Compound & Space group & System & Method & Remark & Result \\
\hline
gas-phase dissociation TaF5(PMe3) → TaF4(PMe3) + F & - & - & PBE0-D3(BJ)//ωB97X-D3(BJ) & not checked against measurements & BDE(0 K) 6.09 eV \\
the reaction Ir(cod)* → Ir(cyclo[CCH2CH2CHCHCH2CH2CH])* + H* on Ir(111) & - & cod: 1,5-cyclooctadiene & optB88-vdW//rev-vdW-DF2 & the same calculation in rev-vdW-DF2 missed its lab check & activation barrier relative to the adsorbed reactant 0.84 eV \\
amorphous InGaZnO4 & - & O atom (of a hydroxyl; neighbours Ga at 1.95 Å (which has 4 O), In at 2.24 Å (6 O), In at 2.57 Å (5 O); H at 0.969 Å; 0.97 Å from the defect) at interstitial H (charge +1; as a hydroxyl; nearest metals Ga at 2.5 Å, In at 2.6 Å, In at 2.8 Å, Zn at 2.8 Å and Ga at 2.8 Å), 1 eV broadening, energy scale calibrated to ZnO's measured peak & r²SCAN with half a core hole & such values missed their lab check; a learned potential made the glass & E$_{onset}$ (O K-edge, σ = 0.25 Mb) 533.75 eV; O K-edge absorption centroid position in the 528–548 eV window 540.08 eV; O K-edge XAS peak position (1st of 3 peaks) 536.5 eV; position of the 2nd of 3 oxygen K-edge absorption peaks 539.5 eV; position of the 3rd of 3 oxygen K-edge X-ray absorption peaks 544.2 eV \\
AlPt & P2$_{1}$3, No. 198 & free-standing (100) nanofilm (thickness 0.98 nm), at 300 K, transport along the better-conducting in-plane <100> axis, 8 atomic layers thick, two Al/Pt surfaces each cut 0.92 Å above the adjacent Al/Pt layer & r²SCAN & not checked against measurements & ballistic Landauer conductance per unit width at μ − E$_{F}$ = -0.2 eV 4.51 G₀/nm; ballistic Landauer conductance per unit width at μ − E$_{F}$ = -0.1 eV 5.04 G₀/nm; ballistic Landauer conductance per unit width at μ − E$_{F}$ = +0.1 eV 5.25 G₀/nm; ballistic Landauer conductance per unit width at μ − E$_{F}$ = +0.2 eV 4.24 G₀/nm \\